When an oxygen divacancy in monoclinic ZrO2 (charge +1, spin 1/2, on the O site with 4 Zr at a mean 2.21 Å and the O site with 3 Zr at a mean 2.09 Å, about C1 symmetry, nucleus: Zr with 7 O at 2.06 to 2.27 Å, 3.41 Å from the atom with the most spin) is calculated with DD-PBE0 on HSE06 geometries (remark: hardly checked against measurements for such a metal; much of the isotropic part may be the PAW potential's error; the isotropic part is numerically unsure by about 3 MHz; the orbital term is left out, and may be large; the isotropic part lacks core polarization), the isotropic component of the ⁹¹Zr hyperfine tensor is -6.83 MHz.
When carbon incorporated on the oxygen sublattice neighboring a missing oxygen atom in HfZrO4 (hafnium zirconium oxide) (space group Pc, monoclinic) (polar orthorhombic phase, Hf and Zr in alternate (001) planes, charge +3, spin 1/2, on the O site with 1 Hf and 2 Zr at a mean 2.11 Å and the O site with 2 Hf and 1 Zr at a mean 2.11 Å, about C1 symmetry, nucleus: Zr with 6 O at 2.04 to 2.28 Å and 1 C at 2.27 Å, 2.27 Å from the atom with the most spin) is calculated with hybrid DFT (HSE06) (remark: the isotropic part is numerically unsure by about 3 MHz; the isotropic part lacks core polarization), the isotropic component of the ⁹¹Zr hyperfine tensor is 7.53 MHz.